Within r2SCAN+rVV10, lithium ruthenium copper arsenide (Li₂RuCuAs₂) (P4/nmm) is found to have an E_f of -0.49 eV/atom.

Within GGA-PBE, calcium tantalum oxide (CaTa₂O₆) (P4₂/mnm) is found to have an E_f of -2.95 eV/atom.

Within GGA-PBEsol, HfN₈P₂Th₂Zn (C2) is found to have an E_f of -1.17 eV/atom.

Within r²SCAN, manganese iridium silicide (Mn₃IrSi) (P2₁3) is found to have an E_f of -0.48 eV/atom.